DFT results

MnScN2 in Pmc21 by DFT (r2SCAN) => largest local moment 3.20 μ_B, spontaneous magnetization 0.00 T, magnitude of the spin polarization at the Fermi level 0.00 %, FM stabilisation energy against the most favourable competing order -107 meV per magnetic atom